| formula | space group | system | theory | theoretical band-gap energy [eV] |
|---|---|---|---|---|
| Ru2RhNiAl4 | R-3m, no. 166 | under uniaxial strain of -2% in the [0001] direction | DFT-PBE | 0.00 |